DFT results

According to GGA-PBEsol, half-Heusler ZrPdGe (space group F-43m) has a mean electron mass of 0.68 electron masses.